DFT results

compound	symmetry	case	theory	remark	ω_max(Γ) [cm^-1]
triclinic Zn4Sn3GeN8	P1, triclinic	at 10 GPa	PET-OMat-S+D3(BJ) (machine-learned potential)	without LO-TO splitting	733
CdHgSe2	Cm	-1.5% biaxial strain in the (001) plane	DFT-PBEsol	without LO-TO splitting	185